With ωB97M(2) with measured sublimation enthalpies and rev-vdW-DF2's formation energy of the solid, we obtain for the reaction Ni(CH2CHCH2)2(g) + SiH2I2(g) → NiSi(s) + 3 C2H2(g) + 3 H2(g) + I2(g) (remark: the same calculation in ωB97M-V missed its lab check) a ΔrH(298 K) of 6.73 eV.
Calculations on the reaction Rh(hfac)(CO)2(g) + 9/2 H2(g) + 3/2 O2(g) → Rh(s) + CF3CHO(g) + CO2(g) + 3 CO(g) + CH4(g) + H2O(g) + 3 HF(g) (hfac: hexafluoroacetylacetonate) with ωB97M(2) with measured sublimation enthalpies (remark: the same calculation in ωB97M-V missed its lab check) yield a ΔrH(298 K) of -7.61 eV.
Calculations on the reaction WCl6(g) + 6 Zn(C2H5)2(g) → W(s) + 6 Zn(C2H5)Cl(g) + 6 C2H4(g) + 3 H2(g) with CCSD(T) with measured sublimation enthalpies yield a ΔrH(298 K) of -1.61 eV.
Calculations on the reaction 6 MoF5(g) → Mo(s) + 5 MoF6(g) with CCSD(T) with measured sublimation enthalpies yield a ΔrH(298 K) of -1.30 eV.
With ωB97M(2) with measured sublimation enthalpies, we obtain for the reaction Ir(hfac)(CO)2(g) + CH3OH(g) + 7/2 O2(g) → Ir(s) + 3 CF2O(g) + 3 CO2(g) + 2 CO(g) + 3/2 H2(g) + H2O(g) (hfac: hexafluoroacetylacetonate) (remark: the same calculation in ωB97M-V missed its lab check) a ΔrH(298 K) of -13.41 eV.
With ωB97M(2) with measured sublimation enthalpies and rev-vdW-DF2's formation energy of the solid, we obtain for the reaction Cu(hfac)2(g) + [Al(N(CH3)2)3]2(g) + 13/2 H2(g) → CuAl(s) + Al(N(CH3)2)2(hfac)(g) + 4 CH3NCH2(g) + CH3CCH(g) + C2H4(g) + 2 H2O(g) + 6 HF(g) (hfac: hexafluoroacetylacetonate) (remark: the same calculation in ωB97M-V missed its lab check) a ΔrH(298 K) of 1.77 eV.
Calculations on the reaction Cu(hfac)(cod)(g) + 1/2 chd(g) → Cu(s) + Hhfac(g) + cod(g) + 1/2 C6H6(g) (Hhfac: hexafluoroacetylacetone (enol), chd: 1,3-cyclohexadiene, cod: 1,5-cyclooctadiene, hfac: hexafluoroacetylacetonate) with ωB97M-V with measured sublimation enthalpies (remark: this method missed its lab check) yield a ΔrH(298 K) of -0.07 eV.
With ωB97M(2) with measured sublimation enthalpies, we obtain for the reaction Ru(PhEt)(chd)(g) + 1/2 O2(g) → Ru(s) + PhEt(g) + C6H6(g) + H2O(g) (PhEt: ethylbenzene, chd: 1,3-cyclohexadiene) (remark: the same calculation in ωB97M-V missed its lab check) a ΔrH(298 K) of -2.86 eV.
Calculations on TiBr4(g) + 2 SiH3Cl(g) → TiSi2(s) + 4 HBr(g) + 2 HCl(g) with ωB97M(2) with measured sublimation enthalpies and rev-vdW-DF2's formation energy of the solid (remark: the same calculation in ωB97M-V missed its lab check) yield a ΔrH(298 K) of 3.81 eV.
With ωB97M-V with measured sublimation enthalpies, we obtain for the reaction Zn(C2H5)2(g) + 1/2 [NiCl2]2(g) → Ni(s) + ZnCl2(g) + C2H4(g) + C2H6(g) (remark: this method missed its lab check) a ΔrH(298 K) of -2.20 eV.
Calculations on the reaction Pt(CH3)2(cod)(g) + 2 HCHO(g) → Pt(s) + 5 C2H2(g) + 2 CO(g) + 6 H2(g) (cod: 1,5-cyclooctadiene) with CCSD(T) with measured sublimation enthalpies yield a ΔrH(298 K) of 10.55 eV.
Calculations on the reaction 1/2 [ScI3]2(g) + 5/2 SiH4(g) → ScSi(s) + 3/2 SiI2(g) + 5 H2(g) with ωB97M-V with measured sublimation enthalpies and rev-vdW-DF2's formation energy of the solid (remark: this method missed its lab check) yield a ΔrH(298 K) of 2.96 eV.
With CCSD(T) with measured sublimation enthalpies and rev-vdW-DF2's formation energy of the solid, we obtain for the reaction MoCl4(gas) + 4 SiH3N(CH3)2(gas) ⟶ MoSi2(solid) + 4 CH3NCH2(gas) + 2 SiCl2(gas) + 8 H2(gas) a ΔrH(298 K) of 2.80 eV.
Calculations on the reaction 2 Ni(CH2CHCH2)Cp(g) + 7 [Al(CH3)2Cl]2(g) + 17/2 H2(g) → Ni2Al3(s) + 2 Al(CH2CHCH2)(CH3)2(g) + 2 AlCp(g) + 7 Al(CH3)Cl2(g) + 17 CH4(g) with ωB97M-V with measured sublimation enthalpies and rev-vdW-DF2's formation energy of the solid (remark: this method missed its lab check) yield a ΔrH(298 K) of -3.06 eV.
Calculations on the reaction 9 Cu(dmap)2(g) + 15 [AlH(CH3)2]2(g) → Cu9Al4(s) + 18 Al(dmap)(CH3)2(g) + 8 Al(CH3)3(g) + 15 H2(g) (dmap: 1-dimethylamino-2-propoxide) with ωB97M-V with measured sublimation enthalpies and rev-vdW-DF2's formation energy of the solid (remark: this method missed its lab check) yield a ΔrH(298 K) of -37.18 eV.
Calculations on the reaction Co(tmeda)Cl2(g) + 1/2 Si2H6(g) → Co(s) + CH3N(CH3)CHCHN(CH3)CH3(g) + SiCl2(g) + 5/2 H2(g) (tmeda: tetramethylethylenediamine) with ωB97M-V with measured sublimation enthalpies (remark: this method missed its lab check) yield a ΔrH(298 K) of 2.12 eV.
Calculations on the reaction 5 Ti(CH3)Cl3(g) + 7 Si3H8(g) → Ti5Si3(s) + 3 SiH3CH3(g) + 15 SiH3Cl(g) + 2 CH4(g) with ωB97M(2) with measured sublimation enthalpies and rev-vdW-DF2's formation energy of the solid (remark: the same calculation in ωB97M-V missed its lab check) yield a ΔrH(298 K) of -7.77 eV.
With ωB97M-V with measured sublimation enthalpies and rev-vdW-DF2's formation energy of the solid, we obtain for the reaction Co(Me-amd)2(g) + 4 SiH3Cl(g) → CoSi2(s) + 2 CH3CHNCH3(g) + 2 SiCl2(g) + 2 HCN(g) + 7 H2(g) (Me-amd: N,N'-dimethylacetamidinate) (remark: this method missed its lab check) a ΔrH(298 K) of 3.09 eV.
Calculations on the reaction Ni(dmap)2(g) + 5 AlH3(N(CH3)3)(g) → NiAl3(s) + 2 AlH2(dmap)(g) + 5 N(CH3)3(g) + 11/2 H2(g) (dmap: 1-dimethylamino-2-propoxide) with ωB97M(2) with measured sublimation enthalpies and rev-vdW-DF2's formation energy of the solid (remark: the same calculation in ωB97M-V missed its lab check) yield a ΔrH(298 K) of -2.72 eV.
Calculations on the reaction Ti(N(CH3)2)3Cp(g) + 2 SiHCl3(g) → TiSi(s) + SiCl4(g) + 4 C2H4(g) + 3 HCN(g) + 2 H2(g) + 2 HCl(g) with CCSD(T) with measured sublimation enthalpies and rev-vdW-DF2's formation energy of the solid yield a ΔrH(298 K) of 7.71 eV.
Calculations on the reaction 2 Al(C2H5)3(g) + 1/2 [Cu(Me-amd)]2(g) → CuAl2(s) + CH3CHNCH3(g) + 6 C2H4(g) + HCN(g) + 7/2 H2(g) (Me-amd: N,N'-dimethylacetamidinate) with CCSD(T) with measured sublimation enthalpies and rev-vdW-DF2's formation energy of the solid yield a ΔrH(298 K) of 5.39 eV.
With ωB97M(2) with measured sublimation enthalpies and rev-vdW-DF2's formation energy of the solid, we obtain for the reaction Co(acac)3(g) + SiH4(g) → CoSi(s) + 9/2 C2H4(g) + 6 CO(g) + 7/2 H2(g) (acac: acetylacetonate) (remark: the same calculation in ωB97M-V missed its lab check) a ΔrH(298 K) of 7.04 eV.
With CCSD(T) with measured sublimation enthalpies and rev-vdW-DF2's formation energy of the solid, we obtain for the reaction Ru(EtCp)2(g) + AlH(CH3)2(g) → RuAl(s) + 14/3 CH3CCH(g) + 5/12 C2H4(g) + 7/6 CH4(g) a ΔrH(298 K) of 6.02 eV.
Calculations on the reaction Ta(N(CH3)2)5(g) + 2 SiH3N(CH3)2(g) → TaSi2(s) + 7 CH3NCH2(g) + 13/2 H2(g) with ωB97M-V with measured sublimation enthalpies and rev-vdW-DF2's formation energy of the solid (remark: this method missed its lab check) yield a ΔrH(298 K) of 7.23 eV.